Computed values

Crystal  Symmetry  Theory  Result
Ge$_3$LaV  P6$_3$/mmc  r2SCAN  electronic DOS at the Fermi energy 0.12 per eV per atom
CuF$_{12}$O$_4$P$_2$S$_2$  Fdd2  r2SCAN  computed energy gap 1.5 eV
As$_2$BaGe  I$\bar{4}$2d  r2SCAN+rVV10  compression modulus 46 GPa
Co$_2$Zr$_{13}$  P$\bar{1}$  r2SCAN  net magnetization 0.0 μ_B/atom
Ca$_5$La  P$\bar{6}$m2  r2SCAN  La 5d electron count per atom (filled states) 2.6; centre of gravity of the occupied La 5d states with respect to the Fermi energy -0.79 eV; La 4f electron count per atom (filled states) 0.1; centre of gravity of the occupied La 4f states with respect to the Fermi energy -0.65 eV
CuIn$_5$Y$_3$  P$\bar{6}$2m  r2SCAN  mean net atomic charge of Y from Bader analysis 1.56 e; mean net atomic charge of Cu from Bader analysis -0.79 e; mean net atomic charge of In from Bader analysis -0.78 e
tetragonal zircon BiO$_4$V  -  r2SCAN with spin–orbit coupling  SOC-induced valence-band spin splitting 0.00 meV; VB spin-splitting coefficient α 0.00 eV Å; conduction-band spin splitting 0.00 meV; linear spin-splitting coefficient of the conduction band 0.00 eV Å
FeGa$_2$Pd$_4$Sc  P4/mmm  r2SCAN  mean net atomic charge of Sc from Bader analysis 1.64 e; mean net atomic charge of Fe from Bader analysis 0.71 e; mean net atomic charge of Pd from Bader analysis -0.76 e; mean net atomic charge of Ga from Bader analysis 0.34 e
F$_7$FeMgNa$_2$  Imma  r2SCAN+U  convex hull distance ΔE$_{hull}$ 2 meV/atom; crystallographic density D$_x$ 3.15 g/cm3
AuBa$_3$Zn  P2$_1$/m  r2SCAN  elastic stiffness constant C$_{46}$ 0.4 GPa
Sc2Co3Ru  P63/mmc  r2SCAN  electronic DOS at the Fermi energy 0.81 per eV per atom
CoCuLa$_2$Mg$_4$  Amm2  r2SCAN  elastic stiffness constant C$_{44}$ 24.4 GPa; elastic stiffness constant C$_{55}$ 30.9 GPa; elastic stiffness constant C$_{66}$ 43.6 GPa